Simulation summary

DFT (r2SCAN) run on low-density non-crystalline InGaZnO4 (mass density 4.75 g/cm³), O atom (neighbours Ga at 1.89 Å (which has 4 O), Zn at 2.00 Å (2 O), Zn at 2.13 Å (4 O), In at 2.21 Å (5 O); 2.5 Å from the defect) at an O vacancy (charge 0; the missing O was bonded to 2 In and 1 Zn; nearest metals Zn at 1.6 Å, In at 1.9 Å, In at 2.5 Å, Ga at 3.0 Å and Ga at 3.5 Å) (remark: such values missed their lab check; a learned potential made the glass) finished: ¹⁷O quadrupolar coupling constant C_Q = -3.09 MHz, electric-field-gradient (EFG) asymmetry η = 0.34